DFT results

## SrNi2Ge (space group P63/mmc)
r²SCAN results
compression modulus: 81 GPa

## CdPbPo2 (space group P212121)
r²SCAN+rVV10 results
compression modulus: 27 GPa

## HfMoSn4 (space group P4/nbm)
r²SCAN results
compression modulus: 101 GPa

## NaMn2AlO6 (space group C2/m)
r²SCAN+rVV10 results
compression modulus: 81 GPa

## UVN2 (space group Pnma)
r²SCAN results
compression modulus: 244 GPa

## BaMnRuSb2 (space group P4/nmm)
r²SCAN results
compression modulus: 51 GPa

## YZnGa (space group P63mc)
r²SCAN results
compression modulus: 81 GPa

## Ir2CuBe3 (space group P-3m1)
r²SCAN results
compression modulus: 229 GPa

## MnPtBe2 (space group Fm-3m)
r²SCAN results
compression modulus: 168 GPa

## LaBC5 (space group I41md)
r²SCAN results
compression modulus: 216 GPa

## ScPt2Si2 (space group P4/nmm)
r²SCAN results
compression modulus: 175 GPa

## LiV2O4 (space group Fd-3m)
r²SCAN results
compression modulus: 152 GPa

## Ti2Ru2Rh4B (space group Imm2)
r²SCAN results
compression modulus: 259 GPa

## KLiS (space group P4/nmm)
r²SCAN+rVV10 results
compression modulus: 32 GPa

## Zr3Mo2Si3 (space group P63/mcm), NSP calculation
PBE results
compression modulus: 166 GPa

## Rb2NaAu3Bi2 (space group P2/m)
r²SCAN+rVV10 results
compression modulus: 23 GPa